compound & space group & system & theory & remark & result \\
\hline
VWFe4Al2 & P4/mmm & 1 + 1 superlattice & DFT (PBE) & doubtful & electronic density of states near the Fermi level (within about 0.4 eV) 0.573 states/eV per atom; spin polarisation near the Fermi level 41.29 % \\
chromium diselenide & - & ultrathin sheet, 180°-twisted bilayer, Se-on-Se stacking & HSE06 hybrid DFT & - & magnetic moment per atom 0.78 μ_B/atom \\
PtNiSe2 & - & sheet, two layers, parallel, Se over Ni & PBE+D3(BJ) & doubtful & electron work function 5.02 eV \\
ordered SrTe$_{0.25}$Se$_{0.75}$ & Pm$\bar{3}$m, No. 221 & - & PET-OMat-S (machine-learned potential) & - & B$_{0}$ 39 GPa \\
Ti$_{2}$PdPtGeSi & P$\bar{4}$m2, No. 115 & (2+2) SL & DFT-LDA & - & harmonic average of the effective mass of holes over crystal directions 0.781 m_e \\
ordered In$_{0.5}$Al$_{0.5}$N & P3m1, No. 156 & - & DFT-LDA & - & atomic volume 12.6 Å³/atom \\
Sb2Se2Te & - & sheet, two layers, parallel, Se over Se & HSE06 hybrid DFT & doubtful & VBM depth below vacuum 4.71 eV \\
Pt3PdGe4 & Pm & - & DFT (PBEsol) & - & atomic volume 16.1 Å³/atom \\
tin(IV) sulfide & - & ultrathin sheet, parallel-stacked bilayer, S on top of Sn & DFT-LDA & - & calculated band gap 1.14 eV \\
ZrCrN$_{2}$ & P4/mmm, No. 123 & - & PET-OMat-S (machine-learned potential) & - & elastic stiffness c44 101.2 GPa; maximum zone-centre vibrational frequency of the computational cell 527.8 1/cm; Poisson's ratio ν$_{H}$ in the Hill approximation 0.242; longitudinal sound velocity v$_{l}$ (polycrystalline) 7.526 km/s; polycrystalline transverse sound velocity 4.392 km/s; Debye temperature Θ$_{D}$ from the average sound velocity 654.0 K \\
Si3CSn2 & Cm & - & revPBE & - & heat of formation 0.35 eV/atom \\
Mg2CdZnSe4 & C2/m & - & MACE-MPA-0+D3(BJ) (machine-learned potential) & - & heat of formation -0.88 eV/atom \\
SnPbZrRuO$_{6}$ & R3m, No. 160 & (1+1) SL & DFT (PBE) & - & magnetic moment per atom 0.20 μ_B/atom \\
SnSiCS & - & ultrathin sheet, 180°-twisted bilayer, Sn-on-Sn stacking & LDA (VWN) & doubtful: the gap is so narrow that the bands may be crossed or inverted & calculated lowest direct bandgap 0.416 eV \\
VCrS$_{4}$ & P222$_{1}$, No. 17 & (2+2) SL & MACE-MPA-0 (machine-learned potential) & - & heat of formation -0.50 eV/atom \\
ordered Ru$_{2}$ZnSn$_{0.5}$Ge$_{0.5}$ & P4/mmm, No. 123 & (2+2) SL & PET-OMat-S (machine-learned potential) & - & atomic volume 14.6 Å³/atom \\
InBNSb & R3m, No. 160 & - & r2SCAN meta-GGA & - & atomic volume 17.3 Å³/atom \\
InGaS2 & - & sheet, two layers, parallel, S over a hollow & DFT-LDA & doubtful & conduction band minimum below the vacuum level 5.11 eV \\
ordered NiSi$_{0.25}$Ge$_{0.75}$ & Pm, No. 6 & - & DFT (PBEsol) & - & heat of formation -0.42 eV/atom \\
ordered Al$_{0.5}$Ga$_{0.5}$P$_{0.25}$As$_{0.5}$Sb$_{0.25}$ & Amm2, No. 38 & (1+1) SL & DFT (PBE) & - & Hill shear modulus 38.03 GPa; Hill-averaged Young's modulus 94.58 GPa; maximum zone-centre vibrational frequency of the computational cell 366.8 1/cm; Poisson's ratio ν$_{H}$ in the Hill approximation 0.244; H$_{V}$ (empirical estimate) 5.742 GPa; longitudinal sound velocity v$_{l}$ (polycrystalline) 5.163 km/s \\
Fe$_{4}$CoNiPt$_{2}$ & Pmmm, No. 47 & (1+1) SL & DFT (PBEsol) & doubtful & heat of formation -0.09 eV/atom \\
CsSnBrICl & P4/mmm, No. 123 & (1+1) SL & PET-OMAD-S (machine-learned potential) & - & heat of formation -1.26 eV/atom \\
Sc2TaNbRu4 & P4/mmm & 1 + 1 superlattice & SCAN & - & calculated band gap 0.00 eV \\
PdAuBi$_{8}$ & C222, No. 21 & - & DFT (PBEsol) & - & atomic volume 28.3 Å³/atom \\